gaseous Ta(NEt)I2, name: (ethylimido)diiodotantalum by ωB97M-V//ωB97X-D3(BJ) (remark: not checked against measurements) => first adiabatic ionization energy 7.54 eV
gaseous TaCl4(NEtMe), name: tetrachloro(ethylmethylamido)tantalum by r2SCAN-D4//ωB97X-D3(BJ) (remark: not checked against measurements; the ion is at best metastable) => first adiabatic ionization energy 8.14 eV
gaseous ZrCl2(NC4H8), name: dichloro(pyrrolidino)zirconium by ωB97M-V//ωB97X-D3(BJ) (remark: not checked against measurements) => first adiabatic ionization energy 6.69 eV
gaseous GaCl2(SMe2), name: dichloro(dimethyl sulfide)gallium by ωB97M-V//ωB97X-D3(BJ) (remark: not checked against measurements) => first adiabatic ionization energy 6.47 eV
gaseous NMe2, name: dimethylaminyl radical by ωB97M-V//ωB97X-D3(BJ) (remark: a ground state's spin is unsure; the ion is taken intact, though it has a lower isomer) => first adiabatic ionization energy 8.82 eV
gaseous ZrF3, name: zirconium trifluoride by PBE0-D3(BJ)//ωB97X-D3(BJ) (remark: not checked against measurements) => first adiabatic ionization energy 7.91 eV, electron affinity (vertical) 0.88 eV, adiabatic electron affinity (AEA) 0.90 eV, VDE of the anion 0.98 eV
gaseous BCl2(NMe2), name: dichloro(dimethylamino)borane by ωB97M-V//ωB97X-D3(BJ) (remark: not checked against measurements) => first adiabatic ionization energy 9.10 eV
gaseous Pt(CO)(SMe2), name: carbonyl(dimethyl sulfide)platinum by ωB97M-V//ωB97X-D3(BJ) (remark: not checked against measurements) => first adiabatic ionization energy 7.47 eV
gaseous Hf(iPr)Cl2, name: dichloro(isopropyl)hafnium by ωB97M-V//ωB97X-D3(BJ) (remark: not checked against measurements) => adiabatic IP (cation undergoes rearrangement) 6.52 eV
gaseous MnO, name: manganese monoxide by ωB97M-V//ωB97X-D3(BJ) (remark: not checked against measurements; spin-contaminated) => first adiabatic ionization energy 8.49 eV
gaseous TiBr4, name: titanium tetrabromide by r2SCAN-D4//ωB97X-D3(BJ) (remark: not checked against measurements) => first adiabatic ionization energy 10.17 eV, electron affinity (vertical) 2.09 eV, adiabatic electron affinity (AEA) 2.58 eV, VDE of the anion 2.80 eV
gaseous RhI, name: rhodium monoiodide by r2SCAN-D4//ωB97X-D3(BJ) (remark: not checked against measurements; includes a large, rough spin-orbit shift; a ground state's spin is unsure) => first adiabatic ionization energy 8.12 eV
gaseous La(OH), name: hydroxolanthanum by r2SCAN-D4//ωB97X-D3(BJ) (remark: not checked against measurements) => first adiabatic ionization energy 5.33 eV, electron affinity (vertical) 0.48 eV, adiabatic electron affinity (AEA) 0.49 eV, VDE of the anion 0.57 eV
gaseous Ni(EtCp), name: (ethylcyclopentadienyl)nickel by CCSD(T)//ωB97X-D3(BJ) (remark: a ground state's spin is unsure) => first adiabatic ionization energy 6.69 eV
gaseous SiHBr2, name: dibromosilyl radical by B2GP-PLYP-D3(BJ)//ωB97X-D3(BJ) => first adiabatic ionization energy 7.59 eV
gaseous TaF3(NHMe), name: trifluoro(methylamido)tantalum by ωB97M-V//ωB97X-D3(BJ) (remark: not checked against measurements) => first adiabatic ionization energy 6.51 eV
gaseous LaCl2, name: lanthanum dichloride by CCSD(T)//ωB97X-D3(BJ) (remark: not checked against measurements) => first adiabatic ionization energy 5.94 eV, electron affinity (vertical) 1.40 eV, adiabatic electron affinity (AEA) 1.46 eV, VDE of the anion 1.52 eV
gaseous FeCl3, name: iron trichloride by CCSD(T)//ωB97X-D3(BJ) (remark: not checked against measurements; a ground state's spin is unsure) => first adiabatic ionization energy 11.23 eV
gaseous CFClCF by ωB97M-V//ωB97X-D3(BJ) (remark: not checked against measurements; a ground state's spin is unsure) => first adiabatic ionization energy 9.60 eV
gaseous Ga(tBu), name: (tert-butyl)gallium by CCSD(T)//ωB97X-D3(BJ) (remark: not checked against measurements) => first adiabatic ionization energy 6.94 eV
gaseous ZrCl2(NCO), name: dichloro(isocyanato)zirconium by ωB97M-V//ωB97X-D3(BJ) (remark: not checked against measurements) => first adiabatic ionization energy 7.65 eV
gaseous SiH2(OCH2CF3), name: dihydrido(2,2,2-trifluoroethoxo)silicon by ωB97M-V//ωB97X-D3(BJ) (remark: not checked against measurements) => adiabatic IP (cation undergoes rearrangement) 6.38 eV
gaseous ZrF, name: zirconium monofluoride by CCSD(T)//ωB97X-D3(BJ) (remark: not checked against measurements; a ground state's spin is unsure) => first adiabatic ionization energy 6.90 eV, electron affinity (vertical) 0.72 eV, adiabatic electron affinity (AEA) 0.78 eV
gaseous TiCl4, name: titanium tetrachloride by CCSD(T)//ωB97X-D3(BJ) (remark: not checked against measurements) => first adiabatic ionization energy 11.39 eV